Calculated properties

* trigonal ordered Ge0.5Si0.5 (P-3m1, #164), temperature: 300: Boltzmann equation in the hybrid HSE06 orientationally averaged κph at T = 300 K from the BTE with HSE06 force constants 44.64 W/mK, smallest eigenvalue of the HSE06 κl tensor at 300 K 20.95 W/mK, lattice thermal conductivity anisotropy κ_max/κ_min at 300 K (HSE06) 2.7, average frequency-normalised phonon broadening at 300 K at the HSE06 level 0.3 %, coherence (tunnelling) conductivity normalised to total κL at 300 K (HSE06 + BTE) 0.47 %